We ran one-shot HSE06 on r²SCAN+rVV10 orbitals and geometries on the 5-cation-layer free-standing R3 HfO<sub>2</sub>(111) slab (indexed on a 5.1 × 5.1 × 5.1 Å cell, in-plane lattice relaxed, with areas as cut, bare, faces named by its polarization as cut) (remark: not checked against measurements) and found that its bulk energy difference ΔE, parent phase minus monoclinic (P21/c) phase is 211.0 meV per cation.

When a vacuum-separated ZrO<sub>2</sub> (010) slab containing 2 cation planes and constructed from the nonpolar orthorhombic structure (space group Pbcn) (Miller indices referred to a 5.0 × 5.6 × 5.2 Å cell, clean surface) is calculated with one-shot HSE06 on r²SCAN+rVV10 orbitals and geometries (remark: not checked against measurements), the bulk energy difference ΔE, parent phase minus monoclinic (P21/c) phase is 108.6 meV per cation.